## AlZn2AgS4 (I-42m, no. 121)
r²SCAN results
density: 4.01 g/cm^3
E_compound − E_competing phases: 13 meV/atom
cohesive energy: 3.59 eV per atom

## Ga4Pu (Imma, no. 74)
r²SCAN results
density: 9.21 g/cm^3
E_compound − E_competing phases: 20 meV/atom
cohesive energy: 3.30 eV per atom
total density of states (TDOS) at E_F: 0.47 per eV per atom

## SrHg12Cd11O24 (C2/m)
r2SCANh results
density: 8.71 g/cm^3
E_compound − E_competing phases: 4 meV/atom

## Al2MgLa3 (P-3m1, no. 164)
r²SCAN results
density: 4.75 g/cm^3
E_compound − E_competing phases: 43 meV/atom
cohesive energy: 3.76 eV per atom
total density of states (TDOS) at E_F: 0.59 per eV per atom

## GaTa3C (Cmcm, no. 63)
r²SCAN results
density: 14.23 g/cm^3
E_compound − E_competing phases: 4 meV/atom
cohesive energy: 7.42 eV per atom
total density of states (TDOS) at E_F: 0.38 per eV per atom

## Pt4CaSi2 (Pnma, no. 62)
r²SCAN results
density: 12.54 g/cm^3
E_compound − E_competing phases: 78 meV/atom
cohesive energy: 5.77 eV per atom
total density of states (TDOS) at E_F: 0.40 per eV per atom

## ScIr2Ga7 (I4/mmm)
r2SCAN+rVV10 results
density: 9.05 g/cm^3
E_compound − E_competing phases: 60 meV/atom
cohesive energy: 4.56 eV per atom
total density of states (TDOS) at E_F: 0.43 per eV per atom

## HfSnS3 (Pnma)
r2SCAN+rVV10 results
density: 5.52 g/cm^3
E_compound − E_competing phases: -12 meV/atom
cohesive energy: 5.18 eV per atom
experiment: density = 5.578 g/cm³ (orthorhombic, calculated from X-ray cell)